Calculated properties

According to r2SCAN+U, Tl2CrCl4 (Cmce, orthorhombic) (remark: the magnetic order is undecided) has a net magnetic moment of 0.57 μB per atom.
At the r²SCAN level, Cs3CoF5 (P-43m) shows a net magnetic moment of 0.33 μB per atom.